Calculated properties

We ran r²SCAN on SrPdZnGa (#160) and found that its mean density of states in a window of roughly ±0.4 eV centred on EF is 0.422 states/eV per atom. We ran DFT-LDA on a neutral Cu-site vacancy in MgCu2In (#194) (32-atom cell, from the pure elements) (remark: doubtful: it includes the strain energy of another functional's geometry) and found that its defect formation energy is 0.7 eV. We ran sX-LDA on the (10-10) surface of CsMgI3 (cesium magnesium iodide) (#194) (14.1 Å film) and found that its CBM depth below vacuum is 2.1 eV. When P substituting for Se (site 2 of 6) in HfZrTaSe6 (P3m1) (1 in 24) is calculated with r²SCAN (remark: doubtful: it includes the strain energy of another functional's geometry), the substitutional energy is 2.0 eV.